Computed values

Cs2MoBr6 (Fm-3m), Al_Mo, 1 out of 4
functional: r2SCAN+D3(BJ)
substitutional energy: -1.47 eV

CrAl3 (I4/mmm), Mo_Cr, 1 out of 8
functional: LDA
remark: doubtful: it includes the strain energy of another functional's geometry
substitutional energy: -0.68 eV

pyrite-type GeN2 (Pa-3), C_Ge, 1 out of 16
functional: GGA-PBEsol
substitutional energy: 5.32 eV

AgAlSe2O8 (C2/m), S substituting for Se, 1 in 8
functional: PET-OMat-S (machine-learned potential)
substitutional energy: -3.07 eV

Cu2ZnSiSTe3 (Cm), Cd_Zn, 1 out of 4
functional: N12
substitutional energy: 0.10 eV

MgHg3S4 (P-43m), Cu_Mg, 1 out of 4
functional: PET-OMAD-S (machine-learned potential)
substitutional energy: 2.64 eV

Sr2Cu4GeAs3 (C222), La substituting for Sr, 1 in 6
functional: HSE
remark: doubtful: it includes the strain energy of another functional's geometry
substitutional energy: -1.21 eV

Mg3Zr2 (R-3m), Nb_Zr, 1 out of 14
functional: HSE
substitutional energy: 0.68 eV

KCuBi2S4 (P2_1), Ag_K, 1 out of 4
functional: r²SCAN
substitutional energy: 3.05 eV

Ga3AlN3As (Cm), Zn_Al (site 1 of 2), 1 out of 4
functional: PET-OMat-S (machine-learned potential)
substitutional energy: 1.75 eV

Ti2Co3Al3 (P4mm), Si_Al (12-fold site), 1 out of 12
functional: MACE-MPA-0 (machine-learned potential)
substitutional energy: -0.15 eV

ZrMoSi4C6 (Pmm2), Sc_Zr, 1 out of 4
functional: OFR2
remark: doubtful: it includes the strain energy of another functional's geometry
substitutional energy: -0.12 eV